Simulation summary

[PBE+D3(BJ)] Hg6Au2S3O in #25: mean nearest-neighbour (NN) distance of sulfur for a coordination number of 2 = 2.360 Å
[PBEsol] ordered GeSe0.5S1.5 in #1: mean nearest-neighbour (NN) distance of sulfur for a coordination number of 2 = 2.235 Å
[PBE] ordered Ga2Se0.5S2.5 in #1: mean nearest-neighbour (NN) distance of sulfur for a coordination number of 2 = 2.341 Å
[PBE+D3(BJ)] Se5S4 in P1: mean nearest-neighbour (NN) distance of sulfur for a coordination number of 2 = 2.268 Å
[PBEsol] ordered SiSe0.5S1.5 in #5: mean nearest-neighbour (NN) distance of sulfur for a coordination number of 2 = 2.148 Å, mean nearest-neighbour (NN) distance of selenium for a coordination number of 2 = 2.282 Å
[PBE+D3(BJ)] Ta2S5 in C2/m: mean nearest-neighbour (NN) distance of sulfur for a coordination number of 2 = 2.422 Å
[PBE+D3(BJ)] Se2S in #5: mean nearest-neighbour (NN) distance of sulfur for a coordination number of 2 = 2.270 Å